Computed values

Formula; Space group; Case; Method; Remark; Result
aqueous-phase [In(NH3)4(H2O)2]3+; -; singlet octahedral complex; B3LYP-D4/C-PCM with no outer waters; -; largest harmonic vibrational wave number ν̃ 3810 1/cm
Pca21-phase ZrO2 with silicon on 6.25% of its cation sites and charge-uncompensated vacancies on 1.56% of its O sites; -; no applied stress, one quasirandom Zr30Si2O63 supercell, single-domain homogeneous reversal by way of the T phase (P4_2/nmc); r2SCAN+rVV10; not checked against measurements; "ΔE between final and initial polarization states, E_final − E_initial, with dopants kept on their original sites 21.0 meV per formula unit; spontaneous polarization P_s (half the switched charge along c) 42.5 μC/cm2"
dried non-crystalline SiO2 with strained, surface-exposed Si and free OH at an areal density of 1.4 nm⁻²; -; "C atom (in C4H12NSi; bonded to 3 H and C; one of 2 alike) of reacted SiH2(NEt2)2 (split into C4H12NSi (on O) and C4H10N (on Si)), adsorbed at an areal density of 0.69/nm²"; HSE06 ΔSCF on r2SCAN+rVV10 geometries; "not checked against measurements; one small patch, and a learned potential made the glass; the surface is metastable, as it has a lower form; other products may be lower"; core-level C 1s binding-energy shift (relative to C bonded to 3 H and C in gaseous SiH2(NEt2)2) 0.27 eV
adsorbed Si atom on Y-terminated YSi(010) (CrB type); -; unreconstructed, termination with the lowest surface energy; PBEsol + transition-state theory with r2SCAN vibrations; "the same calculation in r2SCAN missed its lab check on pure metals' adatoms; this ideal face wouldn't be stable in equilibrium"; log10 of the defect diffusivity along [001] in cm²/s at 300 °C -13.4
H-covered Si(100)-(2×1) at 1 ML (one H per dimer atom); -; reaction Si-H* + Hf(MeCp)2Me(OMe) → Si-Hf(MeCp)2(OMe)* + CH4 (ligand exchange on a hydrogen-ended surface), 1.18 nm² simulation cell; r2SCAN+rVV10; -; "ZPE shift of the forward reaction barrier, from the adsorbed state -0.06 eV; zero-point energy correction to the transition-state energy relative to the separated reactants -0.05 eV; change in the pre-reaction adsorption energy on including ZPE 0.01 eV; zero-point vibrational contribution to the energy of reaction, from isolated reactants to isolated products 0.05 eV"
V_O–H complex with a single H in a-InGaZnO4 (quenched at 270 K/ps); -; -; hybrid DFT (HSE06); "a learned potential made the glass; not checked against measurements"; "SD over sites of the vacancy-filling reaction energy per H atom, H2 gas as source, charge 0 before and +1 after filling, E_F = E_CBM 0.30 eV; SD over sites of the vacancy-filling reaction energy per H atom, H2 gas as source, charge +2 before and +1 after filling, E_F = E_CBM 0.50 eV"
ScCu2; I4/mmm; -; LAK; not checked against measurements; "(ρ₀λ)_a, constant mean free path 13.4 ×10⁻¹⁶ Ω m²; ρ₀λ product along c (constant mean free path approximation) 16.5 ×10⁻¹⁶ Ω m²; product of bulk resistivity and electron mean free path, averaged over current directions, with constant mean free path 14.3 ×10⁻¹⁶ Ω m²"
H2 adsorbed on Ru(10-15) already carrying 11.8 O adatoms per square nanometre; -; periodic surface cell of 1.35 square nanometres; RPBE//rev-vdW-DF2; "the same calculation in rev-vdW-DF2 missed its lab check on clean surfaces; it may split as it lands; the search may have missed a lower arrangement of the layer"; coverage-induced change in adsorption energy from the clean surface (positive if weaker) 0.55 eV
the reaction Ta(NH2)I* → Ta(NH)I* + H* on N-terminated ε-TaN(10-11); -; -; optB88-vdW//rev-vdW-DF2; the same calculation in rev-vdW-DF2 missed its lab check; barrier height from the adsorbed reactant to the transition state 0.91 eV
perovskite BaSnO3; -; (111) film at 0% biaxial strain, space group Pm-3m, pseudocubic axes a ≤ b ≤ c; r2SCAN+rVV10; "this method missed its lab check; r2SCAN+rVV10 missed a lab check of how strain shifts anatase's soft mode"; "soft-mode wavenumber along a 135 1/cm; b-axis soft-mode frequency 135 1/cm; soft phonon frequency for polarization along c 135 1/cm; fraction of the a-axis ionic permittivity due to the soft mode 0.16; soft-mode fraction of the ionic dielectric constant along b 0.16; soft-mode fraction of the ionic dielectric constant along c 0.33"
the gas-phase dissociative ionization e⁻ + InH(NMe2)2 → In(NMe2)2⁺ + H + 2 e⁻; -; -; ωB97M-V//ωB97X-D3(BJ); "not checked against measurements; a ground state's spin is unsure"; thermochemical onset at 0 K 9.39 eV
non-crystalline In–Ga–Zn oxide with [In]:[Ga]:[Zn] = 4:1:1; -; In atom (bonded to 6 O at 2.06 to 2.42 Å), sample 4, generated by quenching, no defect introduced; DFT (r2SCAN); "such values missed their lab check, which had only other elements; a learned potential made the glass"; "C_Q(¹¹⁵In) -329 MHz; EFG tensor asymmetry 0.72"
rock salt Al0.67Sc0.33N with Be on 2.08% of the cation sites and O on 2.08% of the anion sites; -; stress-free, one quasi-random Al31Sc16BeN47O cell; DFT (LDA); the same calculation in HSE06 missed its lab check; calculated band gap (counting any defect levels) 1.2 eV
the gas-phase dissociation GeEt → Ge + C2H5; -; -; B2GP-PLYP-D3(BJ)//ωB97X-D3(BJ); "not checked against measurements; an atom's spin-orbit lowering may be too small"; bond strength (BDE, 0 K) 2.42 eV
gaseous B(OEt)⁻; -; doublet, in loosely held pieces, anion of: ethoxoboron; ωB97X-D3(BJ); -; vibrational zero-point energy 1.749 eV
wurtzite AlN with 16.7% Ca and 16.7% Sn on the cation sublattice; -; zero stress, single Al32Ca8Sn8N48 SQS, monodomain state; r2SCAN+rVV10; -; "clamped-ion term e33^(0) -0.47 C/m2; e33 (internal-strain contribution) 1.86 C/m2; unrelaxed-ion elastic constant C33 383 GPa"
gaseous RuOCl; -; name: chlorooxoruthenium; CCSD(T)//ωB97X-D3(BJ); not checked against measurements; anion VDE 3.11 eV
Cl-transfer step from adsorbed AlCl2 to the Mo(110) surface, AlCl2* → AlCl* + Cl*; -; -; rev-vdW-DF2; this method puts whole depositions too far uphill; ΔE_r (each adsorbed species calculated separately) -0.66 eV
the reaction Co(CO)2(NO)* → Co(CO)(NO)* + CO* on Co/Si-terminated CoSi(100); -; -; harmonic transition-state theory on rev-vdW-DF2; this method missed its lab check on barriers; "log10(k_1/s⁻¹), forward step, T = 200 °C 11.8; log10(k_1/s⁻¹), forward step, T = 300 °C 12.0; log10(k_1/s⁻¹), forward step, T = 400 °C 12.1; log10 of the reverse rate coefficient in s⁻¹ per surface site at 300 °C, for unit coverages of the reacting species 7.5"
PdSi; Pnma; at stoichiometry; PBEsol + transition-state theory with r2SCAN vibrations; "the same calculation in r2SCAN missed its lab check on diffusion in compounds; a lower path may exist"; "E_a(Pd, ∥ c, 300 °C) for net transport, non-tracer 2.60 eV; log10 of the mass-transport (non-tracer) diffusion coefficient of Pd along the c axis in cm²/s at 100 °C -37.0; log10 of the mass-transport (non-tracer) diffusion coefficient of Pd along the c axis in cm²/s at 300 °C -24.7; log10 of the mass-transport (non-tracer) diffusion coefficient of Pd along the c axis in cm²/s at 400 °C -21.3"
monoclinic (P21/c) HfO2 with Se on 6.25% of the anion sites; -; supercell of Hf32O60Se4, σ_ij = 0 for all components; DFT (r2SCAN); not checked against measurements; energy above the polar orthorhombic phase (Pca2_1) -70.2 meV per formula unit
gas-phase proton-transfer reaction Al(CH3)3 + HCl → Al(CH3)2Cl + CH4; -; -; PW6B95-D3(BJ)//ωB97X-D3(BJ); -; reaction enthalpy ΔH_r (298 K) -177.8 kJ/mol
polar orthorhombic ZrO2 (space group 29) with cation-site Lu at 18.8% and compensating O vacancies on 4.69% of the O sublattice; -; no applied stress, random alloy modelled by one Zr26Lu6O61 SQS, single-domain, axis convention: 1 the longest axis, 3 parallel to P on the fluorite-referenced branch; hybrid DFT (HSE06); "not checked against measurements; the polar phase is strongly distorted"; "elastic stiffness constant C11 303 GPa; elastic stiffness constant C22 394 GPa; elastic stiffness constant C33 372 GPa; elastic stiffness constant C23 126 GPa; elastic stiffness constant C13 77 GPa; elastic stiffness constant C12 120 GPa"
bare Ru(0001) versus β-Si3N4(0001) with 6.0 OH and 6.0 NH per nm²; -; "initial uptake of tricarbonyl(trimethylenemethane)ruthenium after the inhibitor acetylacetone (enol) (100 Pa; a layer with a one-molecule gap in each cell wherever it stays), precursor at 10 Pa"; transition-state theory on r2SCAN+rVV10 (no better than guessing on published processes); "this method missed its lab check on sticking probabilities; first steps on ideal surfaces, not a film's selectivity; the slab has a lower form; this approach missed its lab check on selectivity; uptake on Ru(0001) is rough; uptake on hydroxylated Si3N4 may be too low"; "log₁₀ of the uptake-rate ratio of Ru(0001) to hydroxylated Si3N4 at 150 °C 14.7; log₁₀ of the uptake-rate ratio of Ru(0001) to hydroxylated Si3N4 at 250 °C 13.7"